Computed values

| Compound | Space group | System | Functional | Result |
|---|---|---|---|---|
| La3Pd2Si2N3 | I4/mmm | - | PET-OMAD-S (machine-learned potential) | elastic constant C11 189.5 GPa; elastic constant C12 79.51 GPa; elastic constant C13 92.30 GPa; elastic constant C33 321.5 GPa; elastic constant C44 -21.97 GPa |
| Ti5PtZn2 | C2/m | In dopant on a Zn site (In_Zn), 1 out of 8 | TM | density of states within about 0.4 eV of the Fermi level 1.152 states/eV per atom |
| KRh2P2(101) slab | I4/mmm | film thickness 3.7 Å | HSE06 | computed band gap 0.00 eV |
| Y3Pt2Au3 | P31m | Zr substituting for Y, 1 in 9 | HSE06 | density of states within about 0.4 eV of the Fermi level 0.471 states/eV per atom |